Simulation summary

Calculations on the neutral H(i) defect in yttrium zirconium nitride (YZr3N4) [Cmmm, No. 65] (32-atom supercell, referenced to the pure elements) with DFT-r2SCAN yield a formation energy E_f of 1.14 eV.

Calculations on Mo4CoGaSe5S3 [Cm, No. 8] with DFT-r2SCAN yield a magnetization M of 0.14 μ_B/atom.

Calculations on tin bismuth telluride (Sn3BiTe4) [R-3m, No. 166] with DFT-PBEsol yield a mean density of states in a window of roughly ±0.2 eV centred on E_F of 0.524 states/eV per atom.

With DFT-HSE06, we obtain for a (10-11) slab of platinum palladium germanide (Pt2PdGe4) [R-3m, No. 166] (10.2-Å-thick slab) a mean density of states in a window of roughly ±0.2 eV centred on E_F of 0.337 states/eV per atom.

With DFT-r2SCAN, we obtain for a (100) slab of indium gallium antimonide (In3Ga2Sb5) [I-4m2, No. 119] (9.0-Å-thick slab) an ionization potential of 4.71 eV.

Calculations on the (100) surface of MnFe3Co [Imm2] (4.8 Å film) with DFT-PBEsol (remark: doubtful: the cells may differ in a second way, such as a distortion that only some of them made, so their differences needn't come from the stated change) yield a surface energy γ of 3.22 J m⁻².

With DFT-r2SCAN, we obtain for In substituting for Ru in Ru2IrCuAl2 [P4/mmm] (1 in 8) a mean density of states in a window of roughly ±0.4 eV centred on E_F of 0.743 states/eV per atom.

With SOGGA, we obtain for intermetallic Ta3VW2 [P4/mmm, No. 123] (remark: doubtful: it includes the strain energy of another functional's geometry) an E_form of -0.04 eV per atom.

With DFT-r2SCAN, we obtain for the Cd(Ta) defect in ditantalum silicide [I4/mcm, No. 140] (site fraction 1/16) a lattice constant a of 6.195 angstrom, a unit-cell edge length c of 5.040 angstrom, an average bond length at the dopant site (15 nearest neighbors) of 3.044 angstrom and a change in cell volume per atom of 0.668 %.

With DFT (LDA), we obtain for an isolated sheet of tin mercury selenide (SnHgSe2) [R3m, No. 160] (layer count 1) (remark: doubtful) an ionization potential of 5.04 eV.

With GW (G₀W₀@r2SCAN), we obtain for Cs4Cl3Br [Pm-3m, No. 221] a computed largest energy gap near the Fermi level of 7.089 eV and a computed gap between the highest occupied and lowest unoccupied levels of 7.089 eV.

Calculations on the intermetallic Ta2MoCo(110) surface [P4/mmm, No. 123] (8.9-Å-thick slab) with DFT-r2SCAN yield an electron work function of 4.63 eV.

Calculations on the Ga(Zn) defect in intermetallic AgZn4In [F-43m, No. 216] (site fraction 1/16) with DFT-PBEsol (remark: doubtful) yield a mean density of states in a window of roughly ±0.4 eV centred on E_F of 0.295 states/eV per atom.

Calculations on the intermetallic Y5Ir4In(110) surface [P4/mmm, No. 123] (9.4-Å-thick slab) with N12 (remark: doubtful: it includes the strain energy of another functional's geometry) yield a surface energy γ of 1.37 J m⁻².

Calculations on the (001) surface of KBH4 [P42/nmc] (13.0 Å film) with DFT-r2SCAN yield an electron affinity of 0.54 eV.

With DFT-HSE06, we obtain for a (010) slab of intermetallic Ta3Al (approximately 10 Å thick, indexed in the ordered unit cell, with Si on the outermost Al sites) an electron work function of 4.29 eV.